(0001)-oriented Mn3C2 surface [R-3c, no. 167], 8.8 Å thick film; GGA-PBEsol; surface energy γ 2.9 J/m^2
(001)-oriented V3B3C surface [Cmcm, no. 63], 7.4 Å thick film; r2SCAN+D3(BJ); surface energy γ 4.2 J/m^2
(10-10)-oriented BaY3Ru surface [P63/mmc, no. 194], 6.7 Å thick film; GGA-PBEsol; surface energy γ 0.6 J/m^2
(10-10)-oriented Ti3Ir2Zn3 surface [P-62m, no. 189], 12.0 Å thick film; r2SCAN+SOC (remark: doubtful: it includes the strain energy of another functional's geometry); surface energy γ 2.3 J/m^2
(100)-oriented SrMoNiP2 surface [I-4m2, no. 119], 5.8 Å thick film; PET-OMat-S (machine-learned potential); surface energy γ 1.4 J/m^2
ZrTi2Pt3Si3 [P3m1], (11-20) surface, 6.3 Å film; r²SCAN; surface energy γ 2.2 J/m^2
(110)-oriented Sc4PdAg3 surface [P4/mmm, no. 123], 11.8 Å thick film; GGA-PBEsol; surface energy γ 1.3 J/m^2
(100)-oriented chromium diphosphide surface [C2/m, no. 12], 10.6 Å thick film; r2SCAN+rVV10 (remark: doubtful: it includes the strain energy of another functional's geometry); surface energy γ 1.8 J/m^2
(101)-oriented Rb2OsO4 surface [I-42m, no. 121], 15.2 Å thick film; GGA-PBEsol; surface energy γ 0.1 J/m^2
(010)-oriented La2C2O surface [C2/c, no. 15], 4.3 Å thick film; DFT-LDA (remark: doubtful: it includes the strain energy of another functional's geometry); surface energy γ 1.0 J/m^2
(010)-oriented V2CuGa surface [P21/m, no. 11], 6.2 Å thick film; r2SCAN+rVV10; surface energy γ 2.4 J/m^2
(11-20)-oriented Ni2AgAl3 surface [P3m1, no. 156], 6.9 Å thick film; GAM (remark: doubtful: it includes the strain energy of another functional's geometry); surface energy γ 1.8 J/m^2
(100)-oriented Cs2NiCl5 surface [I4mm, no. 107], 14.4 Å thick film; r2SCAN+rVV10 (remark: doubtful: it includes the strain energy of another functional's geometry); surface energy γ 0.2 J/m^2
(100)-oriented BeZn3Se4 surface [I-42m, no. 121], 11.0 Å thick film; r²SCAN; surface energy γ 1.2 J/m^2
(10-10)-oriented UPdIn surface [P-62m, no. 189], 12.4 Å thick film; PET-OMat-S (machine-learned potential); surface energy γ 1.2 J/m^2
(001)-oriented RbAgS3 surface [C2/c, no. 15], 14.0 Å thick film; PET-OMat-S (machine-learned potential); surface energy γ 0.1 J/m^2
(100)-oriented InAl4Sb5 surface [I-4, no. 82], 4.9 Å thick film; r²SCAN (remark: doubtful: it includes the strain energy of another functional's geometry); surface energy γ 0.9 J/m^2
(11-20)-oriented Ag3Al surface [R-3m, no. 166], 7.2 Å thick film; r²SCAN; surface energy γ 1.0 J/m^2
(100)-oriented MgCd4S5 surface [I-4m2, no. 119], 8.2 Å thick film; r²SCAN; surface energy γ 0.5 J/m^2
(100)-oriented Ag5F3Br2 surface [C2/m, no. 12], 5.1 Å thick film; SevenNet-l3i5 (machine-learned potential); surface energy γ 0.2 J/m^2
(010)-oriented MgZn4Se4Te surface [Cm, no. 8], 4.1 Å thick film; PET-OMAD-S (machine-learned potential); surface energy γ 0.3 J/m^2
(100)-oriented silver thioarsenate surface [I-42m, no. 121], 5.6 Å thick film; DFT-LDA (remark: doubtful: it includes the strain energy of another functional's geometry); surface energy γ 0.5 J/m^2
(10-10)-oriented Zr3RuRh2 surface [P-3m1, no. 164], 8.0 Å thick film; DFT-LDA (remark: doubtful: it includes the strain energy of another functional's geometry); surface energy γ 2.0 J/m^2
(010)-oriented MgRh3In2 surface [Cmmm, no. 65], 20.1 Å thick film; r²SCAN; surface energy γ 1.6 J/m^2